Magnesium on a lattice site in diamond (carbon) (charge 0, spin 1, about C3v symmetry, nucleus: C with 4 C at 1.53 to 1.54 Å, 3.7 Å from the atom with the most spin, mean of 6 alike) was studied in PBEsol on HSE06 geometries (remark: not a gapped ground state in this method), where its A$_{iso}$(¹³C) equals 2.34 MHz, its b(¹³C) (where A∥ = a + 2b) equals 0.70 MHz and its integrated spin magnetization in the atom's Voronoi volume equals 0.009 electrons.

Within DD-PBE0 on HSE06 geometries, a native silicon interstitial in 4H-silicon carbide (P6$_{3}$mc) (4H polytype, charge -1, spin 1/2, about C1 symmetry, nucleus: C with 4 Si at 1.79 to 1.94 Å, 1.85 Å from the atom with the most spin) (remark: this charge is never the stable one) is found to have an A$_{iso}$(¹³C) of 16.8 MHz, a b(¹³C) (where A∥ = a + 2b) of 3.59 MHz and an integrated spin magnetization in the atom's Voronoi volume of 0.035 electrons.

A complex of carbon substituting for nitrogen and carbon substituting for nitrogen in β-silicon nitride (P6$_{3}$/m) (charge -1, spin 1/2, on the N site with 3 Si at a mean 1.73 Å and the N site with 3 Si at a mean 1.73 Å, about C3h symmetry, nucleus: C with 3 Si at 1.78 Å, part of the defect and with the most spin, mean of 2 alike) was studied in r²SCAN on HSE06 geometries (remark: this charge is never the stable one; in a test radical the isotropic part was over 25% off the all-electron value), where its A$_{iso}$(¹³C) equals 94.1 MHz and its b(¹³C) (where A∥ = a + 2b) equals 40.4 MHz.

A complex of carbon substituting for oxygen and carbon substituting for oxygen in baddeleyite-type hafnium oxide (charge +1, spin 1/2, on the O site with 3 Hf at a mean 2.08 Å and the O site with 3 Hf at a mean 2.08 Å, about C1 symmetry, nucleus: C with 1 C at 1.30 Å and 3 Hf at 2.22 to 2.67 Å, part of the defect, 1.3 Å from the atom with the most spin) was studied in DFT-HSE06, where its A$_{iso}$(¹³C) equals 6.93 MHz, its b(¹³C) (where A∥ = a + 2b) equals 24.3 MHz, its integrated spin magnetization in the atom's Voronoi volume equals 0.262 electrons, its atomic s spin population ρ$_{s}$ (PAW sphere) equals 0.005 electrons and its p-orbital spin population in the atom's PAW sphere equals 0.115 electrons.